crystal	system	functional	remark	result
Al(CH₃) adsorbate on the Al/Sc-terminated Al₃Sc(111) facet	-	rev-vdW-DF2	this method missed its lab check	formation energy with Al(s), CH₄(g) and H₂(g) as reference states 0.07 eV
NH2 adsorbed on Ru(0001) precovered with 2.9 tmm per nm²	1.02 nm² cell, tmm: trimethylenemethane	RPBE//rev-vdW-DF2	the same calculation in rev-vdW-DF2 missed its lab check on clean surfaces	energy of formation from NH₃(g) and H₂(g) 0.61 eV; ΔΔE_ads vs. clean surface (positive = weaker binding) 0.79 eV
CH3CHCHC adsorbed on Ni(111)	-	rev-vdW-DF2	this method missed its lab check	energy of formation from CH₄(g) and H₂(g) 3.57 eV
MoCp(NO) adsorbed on Mo(321)	-	RPBE//rev-vdW-DF2	the same calculation in rev-vdW-DF2 missed its lab check; some starts fell apart, so it may be short-lived	formation energy w.r.t. Mo(s) + CH₄(g) + NH₃(g) + H₂O(g) + H₂(g) 7.02 eV
Rh(PF3)3 adsorbed on Rh(111)	-	r2SCAN+rVV10//rev-vdW-DF2	the same calculation in rev-vdW-DF2 missed its lab check; a bond is so stretched that an adsorbate may be little more than its pieces; some starts fell apart, so it may be short-lived; the slab's lower magnetic state isn't used	formation energy referenced to solid Rh and gas-phase HF, PH₃ and H₂ -9.09 eV
low-density amorphous InGaZnO₄ (5.24 g/cm³) containing one interstitial O₂ molecule	vs. gas-phase O₂, Fermi level set to the CB edge, site by a void, relaxed structure for q = 0: triplet O₂, zero metal coordination on each O	HISS	a learned potential made the glass; not checked against measurements, and a related check on crystals missed; without dispersion; one site in one model; includes a lasting rearrangement of the glass	defect formation energy, q = -1 -0.92 eV; defect formation energy, q = -2 -1.38 eV
Al(CH3CH(CH3)O)Cl adsorbed on Al-terminated Al3Ti(110)	-	RPBE//rev-vdW-DF2	the same calculation in rev-vdW-DF2 missed its lab check	formation energy w.r.t. Al(s) + CH₄(g) + H₂O(g) + HCl(g) + H₂(g) -0.18 eV
Al(dmap)(CH3) adsorbed on Al-terminated θ-CuAl2(001) precovered with 10.9 O per nm²	1.83 nm² cell, dmap: 1-dimethylamino-2-propoxide	r2SCAN+rVV10//rev-vdW-DF2	the same calculation in rev-vdW-DF2 missed its lab check on clean surfaces; the surface itself rearranges; the layer rearranges into a lower form than its reference	formation energy w.r.t. Al(s) + CH₄(g) + H₂O(g) + NH₃(g) + H₂(g) 1.38 eV
CH3CCHCCH2 adsorbed on Ni/Si-terminated NiSi(111)	-	rev-vdW-DF2	this method missed its lab check	energy of formation from CH₄(g) and H₂(g) 4.01 eV
SiHI adsorbate on the Co/Si-terminated CoSi(100) facet	-	rev-vdW-DF2	this method missed its lab check; a bond is so stretched that an adsorbate may be little more than its pieces	ΔE_f (vs. SiH₄(g), HI(g), H₂(g)) -2.26 eV
SiH₃SiH adsorbate on the Co/Si-terminated CoSi₂(110) facet	-	RPBE//rev-vdW-DF2	the same calculation in rev-vdW-DF2 missed its lab check; some starts fell apart, so it may be short-lived	energy of formation from SiH₄(g) and H₂(g) -0.92 eV
amorphous In-Zn-O (In:Zn = 5:1) containing one interstitial O₂ molecule	average over void-adjacent sites, E_F = E_C, referenced to gas-phase O₂	HSE06 (relaxed in HSE06)	a learned potential made the glass; not checked against measurements, and a related check on crystals missed; without dispersion	defect formation energy, q = 0 1.06 eV; defect formation energy, q = -1 0.63 eV; defect formation energy, q = -2 0.73 eV
N vacancy near the interface of Si₃N₄ on polar Al₀.₂₅Ga₀.₇₅N surfaces	3.3 Å into the Al0.25Ga0.75N from interface 2, the N face, (000-1), of Al0.25Ga0.75N against Si3N4, at a site bonded to 1 Al + 3 Ga, Fermi level at the VBM of Al0.25Ga0.75N, against N2 molecules	HSE	one site in one model; not converged with the cell's size; not checked against measurements	formation energy (q = +3) -0.94 eV
CH₂CNCH₂ adsorbed at the (011) face of IrSi with Si termination (axis convention b < a < c)	-	RPBE//rev-vdW-DF2	the same calculation in rev-vdW-DF2 missed its lab check	ΔE_f (vs. CH₄(g), NH₃(g), H₂(g)) 4.88 eV
N_O in amorphous In-Ga-Zn-O (In:Ga:Zn = 3:1:2)	O site, original bond lengths Ga–O 1.88 Å, Zn–O 2.01 Å, In–O 2.10 and 2.16 Å, E_F at the CBM, referenced to ½N₂ and ½O₂	HISS	a learned potential made the glass; not checked against measurements, and a related check on crystals missed; one site in one model; may include the glass's own relaxation	defect formation energy, q = +1 4.75 eV; defect formation energy, q = -1 3.31 eV
adsorbed Al(C₂H₅)₃F on Al-terminated RuAl(100)	-	r2SCAN+rVV10//rev-vdW-DF2	the same calculation in rev-vdW-DF2 missed its lab check; some starts fell apart, so it may be short-lived	formation energy referenced to solid Al and gas-phase CH₄, HF and H₂ 0.89 eV